DFT results

Rb2PtI2Br4 [#139] / r²SCAN with spin–orbit coupling / band gap E_g including spin-orbit coupling (r2SCAN): 0.62 eV
V5As3 [Pnma] / r²SCAN / average V Bader charge: 0.87 e / average As Bader charge: -1.45 e
Ti3Co2Al [#123] / r²SCAN / NN Ti–Co separation: 2.58 Å / NN Ti–Al separation: 2.77 Å
LiAl5Se8 [#111] / r²SCAN+rVV10 shifted to the HSE06 gap / photon energy at which the direct absorption coefficient reaches 1 μm⁻¹: 3.21 eV / theoretical absorption onset energy minus bandgap: 0.49 eV / photon energy at which the direct absorption coefficient reaches 10 μm⁻¹: 4.47 eV / 589 nm absorption coefficient due to k-conserving transitions: 0.00 per μm / maximum theoretical PV efficiency for a 0.5-micrometer-thick absorber (direct absorption only): 2.3 %
ordered InTe0.5Se0.5 [#141] / r²SCAN+rVV10 / electric field gradient (EFG) V_zz at selenium nuclei: 7.91 ×10²¹ V/m² / η of the EFG at Se: 0.00
PoCl3F [#12] / r²SCAN shifted to the HSE06 gap with spin–orbit coupling / refractive index at 589 nm in a direction 30° from the a axis: 2.03 / n(589 nm) at 56° from c: 2.11 / refractive index along the b axis at 589 nm: 2.52
CuInZrSe3 [#11] / r²SCAN / absolute value of eQV_zz/h at the indium nucleus: 48.6 MHz / frequency of the uppermost In NQR line: 8.04 MHz / electric field gradient (EFG) V_zz at zirconium nuclei: -2.58 ×10²¹ V/m² / η of the EFG at Zr: 0.39 / absolute value of eQV_zz/h at the zirconium nucleus: 11.0 MHz / frequency of the uppermost Zr NQR line: 3.20 MHz
K4Zr5O12 [P-3m1] / r²SCAN shifted to the HSE06 gap / static refractive index n(0): 1.92 / high-frequency dielectric constant: 3.67 / 589 nm refractive index: 1.95 / Δn(λ → ∞): 0.004 / birefringence value (Δn) at λ = 589 nm: 0.005 / ν_d: 36